1. trigonal Sn3Ge4C (P3m1, #156), (11-20) surface, 8.1-Å-thick slab: r2SCAN+rVV10 mean density of states in a window of roughly ±0.2 eV centred on E_F 0.343 states/eV per atom
2. hexagonal Sc3Ga (P6_3/mmc, #194): vdW-DF mean density of states in a window of roughly ±0.2 eV centred on E_F 1.734 states/eV per atom
3. tetragonal Hf5Pd3 (P4/mmm, #123), (110) surface, 6.9-Å-thick slab: r2SCAN mean density of states in a window of roughly ±0.2 eV centred on E_F 1.065 states/eV per atom
4. rhombohedral AuAg4 (R-3m, #166): HSE12s mean density of states in a window of roughly ±0.2 eV centred on E_F 0.226 states/eV per atom
5. cubic nickel diantimonide (Pa-3, #205), (001) surface, 12.4-Å-thick slab: BEEF-vdW mean density of states in a window of roughly ±0.2 eV centred on E_F 0.424 states/eV per atom
6. orthorhombic TaW5Mo6 (Immm, #71), (001) surface, 6.7-Å-thick slab: r2SCAN mean density of states in a window of roughly ±0.2 eV centred on E_F 0.832 states/eV per atom
7. orthorhombic GdRu2B2 (Fddd, #70): r2SCAN mean density of states in a window of roughly ±0.2 eV centred on E_F 0.344 states/eV per atom, spin polarisation near the Fermi level 6.89 %, largest on-site spin moment 6.808 μB
8. tetragonal TaCu5 (P4/mmm, #123), (101) surface, 10.5-Å-thick slab: OFR2 mean density of states in a window of roughly ±0.2 eV centred on E_F 0.462 states/eV per atom
9. orthorhombic BaMg5Ga2 (Immm, #71), (100) surface, 11.2-Å-thick slab: optB88-vdW mean density of states in a window of roughly ±0.2 eV centred on E_F 0.498 states/eV per atom
10. BaPdGe2 (R-3m), (11-20) surface, 6.4 Å film: r2SCAN (remark: doubtful) mean density of states in a window of roughly ±0.2 eV centred on E_F 0.500 states/eV per atom
11. tetragonal Pt4NiAu (P4/mmm, #123), (101) surface, 10.7-Å-thick slab: mBEEF mean density of states in a window of roughly ±0.2 eV centred on E_F 0.845 states/eV per atom, spin polarisation near the Fermi level -5.18 %, largest on-site spin moment 1.273 μB
12. hexagonal SrCuGe (P6_3/mmc, #194), (11-20) surface, 6.2-Å-thick slab: r2SCAN+SOC mean density of states in a window of roughly ±0.2 eV centred on E_F 0.668 states/eV per atom
13. CaPd2PAs (I4mm), (100) surface, 4.2 Å film: PBEsol mean density of states in a window of roughly ±0.2 eV centred on E_F 0.325 states/eV per atom
14. orthorhombic NbIr (Pmma, #51), (100) surface, 13.7-Å-thick slab: r2SCAN+SOC mean density of states in a window of roughly ±0.2 eV centred on E_F 0.607 states/eV per atom
15. rhombohedral MgSc4PdCu2 (R-3m, #166), (11-20) surface, 4.7-Å-thick slab: HSE12s mean density of states in a window of roughly ±0.2 eV centred on E_F 0.748 states/eV per atom
16. half-Heusler YbPdBi, (110) surface, 4.7-Å-thick slab: PBEsol mean density of states in a window of roughly ±0.2 eV centred on E_F 5.037 states/eV per atom